DFT results

Compound, System, Theory, Remark, Result
CH3Cl adsorbed on Si-terminated ZrSi2(021) (axes c < a < b), -, rev-vdW-DF2, -, closest Cl(ads)–Zr(surf) contact 2.78 angstrom; length of the C–H bond in the adsorbed state 1.09 angstrom; length of the C–Cl bond in the adsorbed state 1.83 angstrom
bare Co(0001), "ordered monolayer of the phosphonic acid C4H11O3P (R-PO(OH)2 → RPO3H* + ½ H2, R = butyl), 3.17 molecules per nm², 1 per cell", rev-vdW-DF2, this kind of calculation missed its lab check; such changes were mostly too negative, ΔΦ -1.96 eV
amorphous Ga-Zn-O with Ga:Zn = 5:1, hydroxyl's H at interstitial H (charge -1; with two electrons trapped on metals), DFT-r2SCAN, "such values missed their lab check, which had only other elements; a learned potential made the glass; some sites may ionize in a larger cell; some sites include a lasting rearrangement of the glass; most sites are probably less stable than at charge +1", "avg. absolute ²H QCC (C_Q, 8 sites) 0.279 MHz; unsigned quadrupolar coupling C_Q of the ²H nucleus, lowest value among 8 sites 0.262 MHz; magnitude of the ²H NQCC C_Q, highest of 8 sites 0.300 MHz; site-to-site variation in the absolute ²H quadrupole coupling constant C_Q (1σ, 8 sites) 0.012 MHz; size of the quadrupole coupling C_Q of ²H (mean over the 4 sites where its O is bonded to 2 Ga) 0.275 MHz; absolute ²H quadrupole coupling constant C_Q, averaged over the 3 sites where the attached O is coordinated by 1 Ga and 1 Zn 0.288 MHz"
"asymmetric 30.0° tilt grain boundary about [0001], (1 -2 1 0)/(1 -1 0 0) in hcp Ru", -, RPBE, not checked against measurements, grain boundary energy per unit area 1.85 J/m^2
amorphous In-Zn-O with In:Zn = 1:1, "Zn atom (bonded to 4 O at 1.92 to 2.11 Å), undefected host, quenched structure no. 1", r2SCAN with semicore states, such values missed their lab check; a learned potential made the glass, nuclear quadrupole coupling constant C_Q of ⁶⁷Zn 24.8 MHz
B2 RuGa, r2SCAN-optimized geometry, r2SCAN + Boltzmann transport with a constant relaxation time, this method missed its lab check on Hall coefficients for a constant mean free path, low-field ordinary Hall constant at 295 K (positive if hole-like) 1.38 ×10⁻¹⁰ m³/C
the gas-phase reaction Zr(N(CH3)2)4 + SiH3NHSiH3 → Zr(N(SiH3)2)(N(CH3)2)3 + HN(CH3)2, second reactant: a molecular model of an imide bridge; surface modeled: silicon nitride, transition-state theory with Eckart tunneling on ωB97M-V//ωB97X-D3(BJ), "not checked against measurements; overstated, as the saddle lies below the reactants", log10 of the fraction of collisions leading to reaction at 100 °C (high-pressure limit) -6.5; log10 of the fraction of collisions leading to reaction at 200 °C (high-pressure limit) -6.6; log10 of the fraction of collisions leading to reaction at 300 °C (high-pressure limit) -6.6; log10 of the fraction of collisions leading to reaction at 400 °C (high-pressure limit) -6.5
substitutional N at the O site in a-InGaZnO with In:Ga:Zn = 3:1:2, "at an O site originally bonded to Zn at 1.94 Å, Ga at 1.95 Å, Zn at 2.06 Å, In at 2.24 Å", DFT-r2SCAN, "a learned potential made the glass; not checked against measurements, and a related check on crystals missed; the RPA puts such levels lower in energy; one site in one model; may include the glass's own relaxation", (+/-) charge transition level below the CBM 0.57 eV
baddeleyite-type HfO₂, "O monovacancy paired with Mg replacing Hf (V_O–Mg_Hf), lowest-energy configuration for each charge state", DFT-HSE06, the supercell may bias an open shell's anisotropy; not checked against measurements, "minimum principal component of the elastic dipole tensor, charge state -1, Fermi level at the valence band maximum (positive for expansion) -5.2 eV; middle principal elastic dipole moment at charge -1, Fermi level at VBM (sign convention: positive expands the crystal) -4.0 eV; largest principal elastic dipole component, q = -1, Fermi level referenced to and set at the VBM (positive sign for lattice dilation) 2.8 eV"
interstitial H in amorphous InGaZnO4 (cooled at 270 K/ps), -, DD-PBE0, "a learned potential made the glass; not checked against measurements; some of its traps are shallow in r2SCAN, and may ionise in a larger cell", standard deviation across sites of the energy of a hydroxyl next to two trapped electrons relative to the hydride in charge state -1 0.42 eV
methylated amorphous SiO₂ with 2.8 Si-CH₃/nm² and 1.4 OH/nm² (model of SiOCH), "reaction CF3COOH → O2CCF3* + H* (opening one of the surface's Si-O bonds), lateral cell area: 1.45 nm²", ωB97M-V//r2SCAN+rVV10, r2SCAN+rVV10 missed its lab check on barriers; one patch of a glass that a learned potential made; the slab may have a lower form, activation barrier relative to the adsorbed state 1.59 eV; E_TS relative to the separated reactants 0.80 eV
bare Ir(111) slab, "reacted H2S (split into S (on Ir) and 2 × H (on Ir)), at a coverage of 0.98/nm²", r2SCAN on r2SCAN+rVV10 geometries, other products may be lower, post-adsorption work function φ 5.35 eV
SiH₄(ads) → SiH₃(ads) + H(ads) on CoSi(100) with mixed Co/Si termination, -, optB88-vdW//rev-vdW-DF2, the same calculation in rev-vdW-DF2 missed its lab check; the saddle has no imaginary mode on a rigid slab; it probably has a faster way to split; the saddle is mainly another motion than the bond's breaking, "E_TS − E_IS, with the adsorbed reactant as initial state 0.07 eV; TS energy vs. gas-phase reactant -0.89 eV"
amorphous Ta2O5 with 4.7 OH per nm², "reaction OH* + EtOH → OEt* + H2O (EtOH = ethanol), 1.27 nm² cell, gas at 10 Pa", transition-state theory on optB88-vdW//r2SCAN+rVV10, r2SCAN+rVV10 missed its lab check on sticking probabilities; one patch of a glass that a learned potential made; the slab has a lower form, "Arrhenius activation energy E_a with the adsorbed state as initial state, T = 250 °C 0.61 eV; log10[k(250 °C)/s⁻¹] for the adsorbed precursor state reacting 6.6; log10(k_rev/s⁻¹) at 250 °C 8.7; base-10 logarithm of the reactive sticking coefficient, 250 °C -0.2"
the reaction Mo(NH2)Cl4* → Mo(NH)Cl4* + H* on Mo/N-terminated β-Mo2N(001), -, harmonic transition-state theory on r2SCAN+rVV10//rev-vdW-DF2, the same calculation in rev-vdW-DF2 missed its lab check on barriers; may include the slab's own magnetism, log10 of the rate constant of the forward reaction in s⁻¹ at 200 °C -2.3; log10 of the rate constant of the forward reaction in s⁻¹ at 300 °C 0.4; log10 of the rate constant of the forward reaction in s⁻¹ at 400 °C 2.3
pristine p(2×2)-reconstructed Si(100) with buckled dimers, "C atom (in C4H10Ga; bonded to 2 H, C and Ga; one of 2 alike) of reacted GaEt3 (split into C4H10Ga (on Si) and C2H5 (on Si)), at a coverage of 0.85/nm²", HSE06 ΔSCF on r2SCAN+rVV10 geometries, "its lab check passed, but had no case like this; other products may be lower", C 1s XPS binding energy referred to the vacuum level of the surface before adsorption and calibrated to a single measured peak 288.74 eV
β-Si₃N₄(0001) with NH₂ and NH coverages of 6.0 and 6.0 nm⁻², "band of the scissor of NH2 bonded to two Si (one mode per cell) at the reacting site after the step N-H* + MoF6 → N-MoF5* + HF, lateral cell size 1.5 nm²", r2SCAN+rVV10, such values missed their lab check in r2SCAN+rVV10; the product may have lower forms, harm. freq. 1584 cm⁻¹; harmonic wavenumber with deuterium substituted for hydrogen 1152 cm⁻¹
calcium interstitial in amorphous Si₄O₅N₂, "for q = 0, averaged over cells with only the lowest-energy site of each counted", r2SCAN+rVV10 on r2SCAN geometries, not checked against measurements; a learned potential made the glass, solution energy with respect to elemental bulk Ca -2.42 eV; solution energy relative to an isolated Ca atom -4.65 eV
rutile TiO₂ with 1 Ti replaced by Ca and 2 O by F in a supercell of 8 formula units, "energetically most favorable arrangement found, stress-free (P1), referred to the ideal rutile cell with a ≤ b", DFT-PBEsol, not checked against measurements; undoped rutile TiO2 comes out much too soft; includes local shifts around the defects, average polar shift of Ti in the a direction 0.023 angstrom; average Ti polar off-centering along b 0.023 angstrom; average polar displacement of Ti along c 0.076 angstrom
interstitial O in amorphous In-Ga-Zn oxide (In:Ga:Zn = 4:1:1), "at a site where it rests at charge 0 as a peroxide ion, with O bonded to In at 2.22 Å, In at 2.30 Å, In at 2.30 Å, and O bonded to In at 2.16 Å, In at 2.17 Å", HSE06 (relaxed in HSE06), "a learned potential made the glass; not checked against measurements, and a related check on crystals missed; one site in one model; includes a lasting rearrangement of the glass", (0/-) charge transition level below the CBM 0.11 eV; (-/2-) charge transition level below the CBM 1.09 eV; (0/2-) charge transition level above the VBM 1.59 eV; (0/-) charge transition level above the VBM 2.08 eV; (-/2-) charge transition level above the VBM 1.10 eV
reaction SiCl2OCH(CH2N(CH3)2)(CH3)* → dmap* + SiCl2* on Ni/Si-terminated NiSi(010) (axes b < a < c), dmap: 1-dimethylamino-2-propoxide, optB88-vdW//rev-vdW-DF2, the same calculation in rev-vdW-DF2 missed its lab check; the surface itself rearranges, "E_TS − E_IS, with the adsorbed reactant as initial state 0.51 eV"
elementary step SiH₃SiH₂SiH₂* → SiH₂SiH₂* + SiH₃* on Ni-terminated δ-phase Ni₂Si(100) (b < a < c setting), -, RPBE//rev-vdW-DF2, an adsorbate has partly split; an earlier saddle may be higher, "E_TS − E_IS, with the adsorbed reactant as initial state 0.28 eV"
gaseous Mo(PhEt)(CO)3⁻, "doublet, anion of: tricarbonyl(ethylbenzene)molybdenum", ωB97X-D3(BJ), -, smallest molybdenum–carbon internuclear separation (central atom to ligand) 1.938 angstrom; longest centre–ligand distance r_max(Mo–C) 2.728 angstrom; smallest angle subtended at molybdenum by two bonded carbon atoms 85 deg; widest C–Mo–C angle 90 deg; smallest C-Mo-PhEt angle 120 degrees; largest C-Mo-PhEt angle 130 degrees
amorphous In₃GaZn₂O₈ capped with amorphous HfO₂, "N on O's site with added H (charge +2; 1.6 Å into the amorphous In3GaZn2O8 from the interface; nearest its centre are H at 0.5 Å, N at 0.5 Å and O at 1.7 Å) in a stack", PBEsol on HSE06 geometries, atoms' shifts narrowly missed their lab check; one small model of the interface; includes a wider rearrangement of the stack; a lower structure may be missing, "defect-induced O 1s XPS binding energy shift in the initial-state approximation for the one atom of the lower-valued of 2 types located 3.0 Å from the center of the defect 0.06 eV; initial-state O 1s core-level shift (CLS) in binding energy due to the defect for a single atom at 3.0 Å from its centre (higher in value of 2 inequivalent sites there) 0.39 eV; defect-induced Zn 2p BE shift in the initial-state approximation (one atom, 3.1 Å from the defect center) 0.21 eV; defect-induced O 1s BE shift in the initial-state approximation (one atom, 3.1 Å from the defect center) 0.10 eV; defect-induced O 1s BE shift in the initial-state approximation (one atom, 3.2 Å from the defect center) 0.64 eV; defect-induced In 3d BE shift in the initial-state approximation (one atom, 3.4 Å from the defect center) 0.40 eV"
CF₃COOH on the bare Ta-terminated θ-TaN(0001) surface, associative (non-dissociative) adsorption at 1.12 nm⁻², vdW-DF2, "the surface is metastable, as it has a lower form; at best metastable, as a reacted form is lower in r2SCAN+rVV10", shortest bond length between an C atom of the adsorbate and an Ta atom of the surface 2.24 angstrom
germanium–rhodium neutral-atom pair in isolation, "lowest electronic state found, unrestricted calculation", scalar-relativistic CCSD(T), unlike r2SCAN's, 2M_S at R = 1 Å 1
gaseous TaO(OMe)3, name: trimethoxooxotantalum, ωB97M-V without VV10//ωB97X-D3(BJ), -, net dipole moment 1.13 D
clean Co(0001) vs. amorphous HfO₂ with 6.7 OH/nm², "initial uptake of MoO2Cl2 after the inhibitor 3-hexyne (100 Pa; a layer with a one-molecule gap in each cell wherever it stays), precursor supplied at 10 Pa", transition-state theory on rev-vdW-DF2//r2SCAN+rVV10 (no better than guessing on published processes), "this method missed its lab check on sticking probabilities; first steps on ideal surfaces, not a film's selectivity; one patch of a glass that a learned potential made; the limits are for a further step that takes 1 s or no time; this approach missed its lab check on selectivity; uptake on Co(0001) may be too high", "lower bound on the uptake rate on Co(0001) relative to that on HfO₂ at 550 °C, as log10 -3.1; log10(uptake rate on Co(0001) / uptake rate on HfO₂) at 550 °C, upper limit 0.4"
a free-standing (100) film of 8 cation layers cut from anatase (I41/amd) TiO2, "2×1 cell, with 4 × (O replaced by NH) on each face per 72 Å² cell", r2SCAN+rVV10, not checked against measurements, mean effective coordination number CN_eff for cation plane 1 from the top surface and its counterpart from the bottom surface 4.6; mean effective coordination number CN_eff for cation plane 2 from the top surface and its counterpart from the bottom surface 5.7; mean effective coordination number CN_eff for cation plane 3 from the top surface and its counterpart from the bottom surface 5.9; mean effective coordination number CN_eff for cation plane 4 from the top surface and its counterpart from the bottom surface 5.9
reaction MoH2Cp2* → MoH2(Cp)* + (Cp)* on Mo(110) precovered with 4.6 NH per nm², simulation cell of 1.75 nm² in the surface plane, r2SCAN+rVV10//rev-vdW-DF2, the same calculation in rev-vdW-DF2 missed its lab check on clean surfaces' barriers; the clean surface was searched harder than the layer; the clean surface's value is doubtful, "coverage-induced shift of the transition-state energy from its clean-surface value, both relative to the gas phase 0.82 eV"
perovskite SrTiO3, "(110) film clamped to the lattice of SrMoO3, space group P1, pseudocubic axes a ≤ b, single domain at 0 K and fixed strain", DFT-PBEsol, "the same calculation in r2SCAN+rVV10 missed its lab check; seems to include a switch that may be irreversible; the cell is polar, so this may be a frozen ferroelectric's response; r2SCAN+rVV10 missed a lab check of how strain shifts anatase's soft mode; omits the quantum motion that keeps real SrTiO3 non-polar", induced OOP polarization at 1 MV/cm (dielectrically softer sense) 25.73 μC cm⁻²; energy-storage density W at 1 MV/cm normal to the film in the softer sense 5.56 J/cm³
the gas-phase dissociative electron attachment e⁻ + ZnBrI → ZnBr⁻ + I, -, CCSD(T)//ωB97X-D3(BJ), not checked against measurements, thermodynamic energy threshold E_thr at 0 K 1.03 eV